Simulation summary

| Formula | Symmetry | Case | Method | Remark | Result | expt. |
|---|---|---|---|---|---|---|
| CaGe$_{2}$Sn$_{3}$O$_{6}$ | Cm, no. 8 | - | MACE-MPA-0 (machine-learned potential) | doubtful: the cell and its end members may not have kept one structure | mixing enthalpy with respect to P4mm CaSnO$_{2}$ and P4mm GeSnO$_{2}$ -38.48 meV per atom | - |
| CuPt-ordered InGaAs2 | R3m | (11-20) surface, 8.3 Å film | DFT-PBEsol | - | average nearest-neighbor distance 2.488 angstrom; geometric slab thickness excluding atomic radii 7.075 angstrom; shortest interatomic distance d$_{min}$ 2.434 angstrom | - |
| WSeTe | - | Nb substitutional on W (Nb$_{W}$) in a sheet, 14.3% Nb | DFT-PBE | doubtful | work function φ 4.67 eV | - |
| SnSi$_{2}$ | P3m1, no. 156 | neutral Sn-site vacancy (V$_{Sn}$) (site 2 of 2), 24-atom cell | DFT-PBE | - | mean outward NN displacement Δr around the defect -0.533 angstrom; greatest distance moved by any host atom 0.555 angstrom | - |
| Y4MgZnS8 | F-43m | - | DFT-r2SCAN | doubtful: it includes the strain energy of another functional's geometry | formation energy from the elements -2.08 eV/atom | - |
| AgCuIn$_{4}$ | I422, no. 97 | neutral Cu-site vacancy (V$_{Cu}$), 24-atom cell, from the pure elements | DFT-PBEsol | - | defect formation enthalpy ΔH$_{f}$ 0.32 eV | - |
| InAl$_{2}$GaAs$_{3}$Sb(010) | Cm, no. 8 | 8.3 Å film | DFT (LDA) | - | ionization potential (IP) 5.14 eV | - |
| GeSi5N8 | Pm | - | vdW-DF | - | calculated widest DOS gap near the Fermi level E$_{F}$ 4.275 eV; calculated E$_{LUMO}$ − E$_{HOMO}$ 4.275 eV | - |
| ZrPtSb$_{2}$Br$_{2}$ | Pm, no. 6 | isolated sheet, 2 layers | r²SCAN+rVV10 | doubtful: the cells may differ in a second way, such as a distortion that only some of them made, so their differences needn't come from the stated change | work function φ 4.88 eV | - |
| rutile-type nickel(II) fluoride | - | Se substitutional on F (Se$_{F}$), under -0.8% of biaxial strain in the (001) plane, 1 in 16 | DFT-PBEsol | - | calculated widest DOS gap near the Fermi level E$_{F}$ 0.259 eV; calculated E$_{LUMO}$ − E$_{HOMO}$ 0.055 eV | undoped NiF2 (P42/mnm): band gap 9.0 eV |
| Al2InGa3P6 | Cm | - | DFT-r2SCAN | - | mass density 3.635 g/cm³; average nearest-neighbor distance 2.312 angstrom; lattice constant a 13.23 angstrom; b lattice parameter 3.893 angstrom; c-axis lattice parameter 11.14 angstrom; β (conventional cell) 116.1 ° | - |
| Sb$_{2}$SeTe$_{2}$ | R3m, no. 160 | isolated sheet, 3 layers | r²SCAN+D4 | doubtful | E$_{vac}$ − E$_{CBM}$ 5.16 eV | - |